First-principles data

r²SCAN predicts that Hf3TiN4 (Pm-3m) has a formation energy from the elements of -1.88 eV per atom.

r²SCAN predicts that CaHfN2 (R-3m, rhombohedral) has a formation energy from the elements of -1.84 eV per atom.

r²SCAN gives Sr2AlO4 (I4/mmm, tetragonal) a formation energy from the elements of -2.91 eV per atom.

r²SCAN+U gives MgV4O10 (Amm2, orthorhombic) a formation energy from the elements of -2.45 eV per atom.

r²SCAN gives LiY2GaO (P4/mmm, tetragonal) a formation energy from the elements of -1.63 eV per atom.

r²SCAN gives GaAsO4 (C2221, orthorhombic) a formation energy from the elements of -1.64 eV per atom. In experiments on GaAsO4 (P3121), the formation enthalpy is -1.739 eV/atom (298 K).

r²SCAN predicts that NaTlO (C2/m, monoclinic) has a formation energy from the elements of -1.09 eV per atom.

r²SCAN predicts that CoAuSe4 (P2/m, monoclinic) has a formation energy from the elements of -0.13 eV per atom.

r²SCAN predicts that MnCoCuGe2 (Pmma, orthorhombic) has a formation energy from the elements of -0.09 eV per atom.

r²SCAN predicts that CrAlB (Cmcm, orthorhombic) has a formation energy from the elements of -0.33 eV per atom.

r²SCAN+rVV10 gives AcBi3S6 (P21/m, monoclinic) a formation energy from the elements of -0.97 eV per atom.

r²SCAN+rVV10 predicts that antifluorite Li2O has a formation energy from the elements of -2.01 eV per atom. Measurements on it find a formation enthalpy of -599.1 kJ/mol (anti-CaF2 type).

HSE06 gives Cs2AgMnCl6 (I4/mmm, tetragonal) a formation energy from the elements of -1.52 eV per atom.

HSE06 gives Cs4Pd(PO4)2 (P-1, triclinic) a formation energy from the elements of -2.09 eV per atom.

PBEsol predicts that LaScGe (I4/mmm, tetragonal) has a formation energy from the elements of -0.74 eV per atom.

r²SCAN predicts that YMg3Pd (P21/m, monoclinic) has a formation energy from the elements of -0.40 eV per atom.